Compound, Space group, Theory, Result
CdGa2Te2Se2, C2, evGW0@r2SCAN, calculated band gap 2.3 eV
PbLaLiSeTe2, Cmcm, DFT (PBEsol), formation energy -1.1 eV per atom
SrNiO₃, "P6₃mc, no. 186", DFT (r2SCAN), calculated band gap 1.7 eV
Cu2InCoSe4, I-42m, DFT-LDA, density of states within about 0.2 eV of the Fermi level 0.612 states/eV per atom; spin polarisation near the Fermi level -2.51 %; largest spin moment on one atom 1.819 μB
K₄Au₄Se₃S, "Pm, no. 6", r2SCAN+SOC, energy of mixing from KAuS and KAuSe in the Pnma structure 1.509 meV/atom
Li₂ZnSnS₄, "I4̄2m, no. 121", DFT-LDA, lowest optical phonon at the zone centre (negative if imaginary) 90.82 cm⁻¹
HfRhPtZn, I-4m2, HISS+SOC, volume 15 Å³ per atom
Mg₂GeO₄, "Fd3̄m, no. 227", DFT (r2SCAN), mean lattice thermal conductivity at 300 K 36.49 W/(m K); mean lattice thermal conductivity at 300 K with a single isotope of each element 38.18 W/(m K)